With r²SCAN+rVV10, we obtain for the band of the twist of NH2 bonded to Hf and Si (mixed with the rock of NH2 bonded to Hf and Si; 2 modes per cell) at the reacting site after the step N-H* + Hf(OMe)4 → N-Hf(OMe)3* + MeOH on NH2/NH-terminated β-Si3N4(0001) (6.0 NH2 nm⁻², 6.0 NH nm⁻²) (slab model with a cell area of 1.5 nm²) (remark: the product may have lower forms) a share of the named motion in the band of 67 %.

With r2SCAN meta-GGA, we obtain for Ti on Hf's site next to interstitial N in monoclinic HfO2 (space group P21/c) (charge +1, C1 symmetry, atom: the defect's N, with 2 O, 1 Ti and 2 Hf as neighbours) a single-atom (Einstein) wavenumber (stiffest axis, with all other atoms held) of 725 cm-1, a single-atom (Einstein) wavenumber (middle axis, with all other atoms held) of 589 cm-1 and a single-atom (Einstein) wavenumber (softest axis, with all other atoms held) of 513 cm-1.